Calculations on AlH adsorbed on the Ir (111) facet with rev-vdW-DF2 yield a d(Al_ads–Ir_surf), shortest of 2.51 Å and an Al–H bond distance in the adsorbate of 1.58 Å.

With rev-vdW-DF2, we obtain for Al(C2H5)Cl2 adsorbed on Al/Ir-terminated IrAl(110) a d(Al_ads–Ir_surf), shortest of 2.46 Å, a shortest Al-Al bond length at the adsorbate/surface interface of 3.02 Å, a d(Cl_ads–Ir_surf), shortest of 2.55 Å, a d(Cl_ads–Al_surf), shortest of 2.45 Å, an Al–C bond distance in the adsorbate of 1.97 Å and a C–C bond distance in the adsorbate of 1.53 Å.